At the HSE06 level, an O atom (bonded to 4 Al at 1.80 to 1.98 Å; 2.4 Å into the amorphous Al2O3 from the interface) in a stack of bilayer of a-Al2O3 on top of a-Si3N4 (remark: one small model of the interface) shows an intrinsic-atomic-orbital (IAO) charge of O (ground state) of -0.86 e. At the HISS level, vacant O site in amorphous In–Ga–Zn oxide (In:Ga:Zn = 2:3:1) (realization no. 3 of the 174-atom cell) (remark: a learned potential made the glass; not checked against measurements) shows a transition level below conduction band (+2/0, between each charge's most stable site) of 0.27 eV. At the RPBE on rescaled rev-vdW-DF2 geometries level, atomic carbon occupying a subsurface interstice of aluminum/scandium-terminated Al3Sc(111) (1.1 × 10¹⁴ C atoms/cm², most stable position in the 2.15–4.3 Å depth range) (remark: the same calculation in rev-vdW-DF2 missed its lab check on pure metals; run without spin, though it may be magnetic) shows an absorption energy (C taken from gaseous CH4 minus 2 H2, negative if exothermic) of 2.10 eV and an energy relative to C on the surface of -0.13 eV. At the PBEsol on r2SCAN+rVV10 geometries level, a (111)-stacked superlattice of perovskite-structured SrTiO3 and CaZrO3 (2 and 2 cation planes in turn, stress-free, space group R3, pseudocubic axes a ≤ b ≤ c) (remark: not checked against measurements) shows a mean Born effective charge of Ti along a of 6.03 e, a mean Born effective charge of Ti along b of 6.03 e, a mean Born effective charge of Ti along c of 6.04 e, a mean Born effective charge of Zr along a of 6.07 e, a mean Born effective charge of Zr along b of 6.07 e and a mean Born effective charge of Zr along c of 6.08 e. At the RPBE//r2SCAN+rVV10 level, a neutral Sb atom on Si's site in clean Si(001)-2×1, strained by −1.5% in its plane (2.29 nm² cell) (remark: r2SCAN+rVV10 missed its lab check; may include the trapping of the dopant's carrier) shows a segregation energy from the ninth atomic layer to the sixth atomic layer (negative if favourable) of -0.12 eV. At the HSE06 level, the oxygen vacancy with added fluorine near the interface between Si4O5N2 and (001) silicon (0.3 Å from interface 1 on the amorphous Si4O5N2 side) (remark: one site in one model; shallow levels aren't counted; its depth differs with its charge) shows a stable charge with the Fermi level at the VBM of Si of 1 e and a stable charge with the Fermi level at the CBM of Si of -1 e. At the r2SCAN+rVV10 level, a perovskite (SrHfO3)_8 cell with 1 O missing and Al occupying 2 of the Hf positions (lowest arrangement found, stress-free, space group Amm2) (remark: not checked against measurements) shows a largest displacement of O from its ideal site of 0.55 Å. At the LAK on r2SCAN geometries level, an O vacancy holding one H (charge 0; as H on metal; the missing O was bonded to 2 Ga and 1 Zn; nearest metals Ga at 1.8 Å, Ga at 2.0 Å, Zn at 2.4 Å, Ga at 3.6 Å and Ga at 3.7 Å) in amorphous Ga-Zn oxide (Ga:Zn = 1:1) (remark: not checked against measurements; a learned potential made the glass; this form is never the stable one in HSE06) shows a standard deviation of the whole ESR pattern from In, Ga and H hyperfine splittings of 14.0 mT, a standard deviation of the whole ESR pattern from In, Ga and H hyperfine splittings (without the nucleus that adds most) of 3.6 mT and a participation ratio of the spin (as a share of a cell of about 160 atoms) of 0.037. According to transition-state theory on PBE0-D3(BJ), the gas-phase reaction SiH3(hmds) → SiH2 + SiMe3(NHSiMe3) (hmds: bis(trimethylsilyl)amido) (remark: not checked against measurements; the saddle lies below the separated products) has a log10 of the high-pressure rate constant in s⁻¹ (200 °C) of -17.9, a log10 of the high-pressure rate constant in s⁻¹ (300 °C) of -12.4 and a log10 of the high-pressure rate constant in s⁻¹ (400 °C) of -8.5. According to transition-state theory on HSE06-D3(BJ)//r2SCAN+rVV10, MoO2Cl2 adsorbed on a full inhibitor layer of trimethoxy(propyl)silane (bound by Si(nPr)(OMe)3 + H* → SiC5H13O2* + CH4O; 2.5 per nm²) on a-HfO2 with an OH site density of 6.7 sites/nm² (A = 1.19 nm², P = 10 Pa) (remark: not checked against measurements; one patch of a glass that a learned potential made; with estimated vibrations) has a log10 of the equilibrium fractional coverage by the intact molecule, ignoring reactions (400 °C) of -9.7. At the r2SCAN level, a Pt interstitial defect in rutile O2Sn (remark: the spin is unsure; a lower state may be missing) shows a unpaired electrons (charge +4) of 0.0, a unpaired electrons (charge +3) of 1, a unpaired electrons (charge +2) of 0.0 and a local moment on the Pt atom (charge +3, in its PAW sphere) of 0.55 μB. At the PBEsol on r2SCAN+rVV10 geometries level, a free-standing (101) slab of tetragonal (P42/nmc) ZrO2 with 6 cation layers (indexed on a 3.6 × 3.6 × 5.2 Å cell, bare, doped with 1 Ge for Zr per 45 Å² cell, dopants in the outermost cation layer) (remark: the same calculation in r2SCAN+rVV10 missed its lab check) shows a segregation energy from the film's middle (negative if favorable) of 0.019 eV per Ge. At the scalar-relativistic r2SCAN level, an isolated pair of neutral Cs and W atoms (lowest electronic state found, classical scattering by the repulsive part of the potential, W striking Cs at rest, by laboratory energy) (remark: not checked against measurements) shows a nuclear stopping cross section (at 238 eV) of 686 eV Å², a nuclear stopping cross section (at 715 eV) of 1330 eV Å², a nuclear stopping cross section (at 2383 eV) of 2520 eV Å² and a nuclear stopping cross section (at 7150 eV) of 4240 eV Å². According to LAK ΔSCF on r2SCAN geometries, an In atom (neighbours O at 2.13, 2.19, 2.20, 2.24 and 2.26 Å; H at 1.89 Å; nearest metal Ga at 3.23 Å; 1.89 Å from the defect) at an O vacancy holding two H (charge +2; as one H on metal and a hydroxyl; the missing O was bonded to 2 In, 1 Ga and 1 Zn; nearest metals In at 2.1 Å, Zn at 2.2 Å, In at 2.2 Å, Ga at 2.4 Å and Ga at 3.7 Å) in amorphous In-Ga-Zn oxide (In:Ga:Zn = 10:1:1) (remark: not checked against measurements; a learned potential made the glass; without the cell's charged background, about 0.2 eV higher per unit of positive charge) has a core-level In 3d binding-energy shift (relative to its element's mean in the defect-free film) of 0.23 eV. According to r2SCAN+rVV10, the reaction [C5HF6O2]* + MoO2Cl2 → Cl* + [C5HF6O2]MoO2Cl at a full inhibitor layer of hexafluoroacetylacetone (enol) (bound by Hhfac + NH2* → C5HO2F6* + NH3; 1.7 per nm²) on non-crystalline Si3N4 with 4.3 surface NH2 and 4.3 surface NH per square nanometer (in-plane cell area 1.16 nm²) (remark: one patch of a glass that a learned potential made; the slab has a lower form) has a reacting Mo-O distance at the transition state of 2.54 Å, a reacting Cl-Si distance at the transition state of 3.22 Å, a reacting Mo-Cl distance at the transition state of 2.42 Å and a reacting O-Si distance at the transition state of 3.00 Å. At the LDA level, La:Hf0.5Zr0.5O2 in the antipolar Pbca phase, 6.25 cation% La, with compensating V_O on 1.56% of O sites (epitaxial constraint: polar phase (001), biaxial strain -1%, orientation of lowest energy for this phase, 1 SQS, Hf15Zr15La2O63) (remark: not checked against measurements) shows an energy relative to the polar Pca21 film of -13.7 meV per formula unit. According to r2SCAN+rVV10, O on the Se sublattice in 2D Janus WSSe (2H, free-standing monolayer) has a most stable charge with Fermi level in mid gap of 0.00 e. According to PBEsol on HSE06 geometries, a vacancy of Ge next to a vacancy of Ge in diamond-cubic Ge (Fd-3m) (at the measured lattice, charge -3, spin 1/2, about C1 symmetry, nucleus: Ge with 4 Ge at 2.46 to 2.52 Å, 5.63 Å from the atom with the most spin) (remark: probably depends on the cell's size; sensitive to the k-mesh) has a net spin on the atom (in its Voronoi cell) of 0.020 electrons. According to r2SCAN, a Ga atom (bonded to 5 O; 3.79 Å from the defect) at an O vacancy holding two H (charge 0; as two H on metals; the missing O was bonded to 1 In, 1 Ga and 2 Zn; nearest metals Ga at 1.9 Å, Zn at 2.1 Å, Zn at 2.1 Å, In at 2.4 Å and Zn at 3.3 Å) in amorphous oxide with a metal composition of In:Ga:Zn = 2:1:3 (remark: not checked against measurements; a learned potential made the glass; with the core hole its sign may differ) has an initial-state Ga 1s binding-energy shift (relative to its element's mean in the defect-free film) of -0.15 eV and an initial-state Ga 1s binding-energy shift (relative to the same atom without the defect) of 0.09 eV. At the rev-vdW-DF2//r2SCAN+rVV10 level, the reaction Ga* + 3 F* + C2H6(g) → Ga vacancy + GaF2(C2H5)(g) + HF(g) at a top Ga atom (originally bonded to 3 F and 2 O) on surface-fluorinated β-Ga2O3(010), 11.6 F nm⁻² (1.37 nm² slab cell) (remark: r2SCAN+rVV10 missed its lab check on which materials etch; the surface is metastable, as it has a lower form) shows an overall reaction energy per atom removed of 4.48 eV. At the ωB97M-V//ωB97X-D3(BJ) level, gaseous CF2ClI (name: chlorodifluoroiodomethane) shows a root-mean-square radius of the extra electron's orbital in the relaxed anion of 2.1 Å. At the TASK level, V_O + 2 H near the a-Al2O3/a-InGaZnO4 interface (1.4 Å from interface 2 on the amorphous Al2O3 side) (remark: one site in one model; one charge is only metastable; the same calculation in HSE06 missed its lab check) shows a transition level above valence band of amorphous InGaZnO4 (+2/0) of 2.75 eV. According to ωB97M-V//PBE0-D3(BJ), the gas-phase reaction SnMe3Et → SnMe2Et + Me has a bond dissociation enthalpy at 298 K of 293.3 kJ/mol, a Gibbs energy of reaction at 298 K and 1 bar of 247 kJ/mol, a Gibbs energy of reaction at 500 K and 1 bar of 214 kJ/mol and a Gibbs energy of reaction at 700 K and 1 bar of 181 kJ/mol. According to DD-PBE0 on HSE06 geometries, a C interstitial defect in cubic AsGa (charge +1, spin 1/2, about C2v symmetry, nucleus: Ga with 4 As at 2.44 to 2.45 Å, 6.21 Å from the atom with the most spin, mean of 2 alike) has a net spin on the atom (in its Voronoi cell) of 0.002 electrons.